DFT results

r²SCAN run on orthorhombic Sc₂AlN₃ [Immm], Pb substituting for Sc, 1 in 10 (remark: doubtful: it includes the strain energy of another functional's geometry) finished: substitution energy E_sub = 8.1 eV
r²SCAN run on rhombohedral HfNbCN [R3m], Zr substituting for Nb, 1 in 7 finished: substitution energy E_sub = -1.2 eV
r²SCAN+D3(BJ)-ATM run on monoclinic ordered MgS₀.₇₅Te₀.₂₅ [Pm], Sb substituting for Te (site 2 of 2), 1 in 4 (remark: doubtful: it includes the strain energy of another functional's geometry) finished: substitution energy E_sub = 2.3 eV
r²SCAN+rVV10 run on orthorhombic Ta₃VO₁₀ [Amm2], Hf substituting for Ta (site 3 of 3), 1 in 9 (remark: doubtful: it includes the strain energy of another functional's geometry) finished: substitution energy E_sub = 0.8 eV